DFT results

Q: What does PBEsol give for Co10SiGe (space group C2/m) (remark: doubtful: it relaxed to a cell whose proportions differ from the given one's by over 8%)?
A: The DOS near E_F (about ±0.4 eV) is 1.263 states/eV per atom, the spin polarization near the Fermi level is -38.95 %, the isotropic shear modulus μ (Hill approximation) is 96.44 GPa, the Young's modulus (Voigt–Reuss–Hill average) is 253.1 GPa, the highest Gamma-point phonon wavenumber of the calculated cell is 328.9 cm^-1 and the maximum site-projected spin moment is 1.384 μ_B.

Q: What does GAM give for Hf4CoZn (space group P4/mmm)?
A: The DOS near E_F (about ±0.4 eV) is 0.804 states/eV per atom.

Task: estimate the PBEsol result for HfTiVInC (space group Pmmm).
Answer: DOS near E_F (about ±0.4 eV) 0.738 states/eV per atom and highest Gamma-point phonon wavenumber of the calculated cell 685.6 cm^-1

Q: What does r2SCAN give for tetragonal ordered CeMnSi0.25Ge0.75 (space group I4mm) (at a pressure of 5 GPa)?
A: The DOS near E_F (about ±0.4 eV) is 1.614 states/eV per atom.

Task: estimate the OFR2 result for tetragonal Zr8LiPdAg2 (space group I4/mmm) (+3% shear deformation between [100] and [001]).
Answer: DOS near E_F (about ±0.4 eV) 0.746 states/eV per atom

Q: What does LDA give for tetragonal ordered SrScIn0.75Ga0.25 (space group I4mm) (uniaxial ε_[110] = +2%, ε_⊥ = 0)?
A: The DOS near E_F (about ±0.4 eV) is 0.807 states/eV per atom.

Task: estimate the rVV10 result for Mo3SnS7Te (space group P3m1) (-0.5% uniaxial strain along [1-100]).
Answer: DOS near E_F (about ±0.4 eV) 0.116 states/eV per atom, energy difference ΔE with respect to the unstrained lattice 0.248 meV per atom and stress along the uniaxial loading direction (positive for tension) -0.775 GPa

Task: estimate the r²SCAN+D3(BJ)-ATM result for hexagonal aluminum diboride (space group P6/mmm).
Answer: DOS near E_F (about ±0.4 eV) 0.116 states/eV per atom, orientationally averaged unscreened plasma frequency 9.165 eV, intraband plasma frequency ω_p (E ∥ ab) 8.437 eV, unscreened plasma frequency along c 10.47 eV, (ρλ)_avg over directions 9.221 10⁻¹⁶ Ω m² and (ρλ)_ab 11.18 10⁻¹⁶ Ω m²

Task: estimate the r2SCAN result for InTaSe4 (space group P2/c) (-1% uniaxial strain along [100]).
Answer: DOS near E_F (about ±0.4 eV) 0.135 states/eV per atom, energy difference ΔE with respect to the unstrained lattice 0.483 meV per atom and stress along the uniaxial loading direction (positive for tension) -0.567 GPa

Q: What does r2SCAN give for orthorhombic Ta3Ga4 (space group Immm)?
A: The DOS near E_F (about ±0.4 eV) is 0.431 states/eV per atom and the highest Gamma-point phonon wavenumber of the calculated cell is 279.9 cm^-1.

Q: What does r²SCAN-L give for triclinic Al6N2P2SbAs (space group P1)?
A: The DOS near E_F (about ±0.4 eV) is 0.055 states/eV per atom.

Task: estimate the PBEsol result for monoclinic Al5Ga (space group C2).
Answer: DOS near E_F (about ±0.4 eV) 0.237 states/eV per atom and highest Gamma-point phonon wavenumber of the calculated cell 416.6 cm^-1

Task: estimate the r2SCAN result for tetragonal HfSe (space group P4/nmm).
Answer: DOS near E_F (about ±0.4 eV) 0.434 states/eV per atom

Q: What does TPSS give for orthorhombic NiRh3Al6 (space group Amm2)?
A: The DOS near E_F (about ±0.4 eV) is 0.420 states/eV per atom.

Q: What does HSE06 give for monoclinic Ca2LaSe3 (space group C2/m)?
A: The DOS near E_F (about ±0.4 eV) is 0.220 states/eV per atom.

Q: What does PBEsol give for monoclinic La3Bi6Sb2As (space group C2/m)?
A: The DOS near E_F (about ±0.4 eV) is 0.538 states/eV per atom, the highest Gamma-point phonon wavenumber of the calculated cell is 136.3 cm^-1 and the E_mix (ref. LaBi2Sb and LaBi2As, both P4/mmm) is 0.687 meV per atom.